Simulation summary

1. C2H5 on Ru(0001) with 1.9 chd nm⁻² preadsorbed, 1.59 nm² cell, chd: 1,3-cyclohexadiene: r2SCAN+rVV10//rev-vdW-DF2 (remark: the same calculation in rev-vdW-DF2 missed its lab check on clean surfaces; the clean surface's cell may differ in width) change in adsorption energy from the clean surface (positive if weaker) 0.25 eV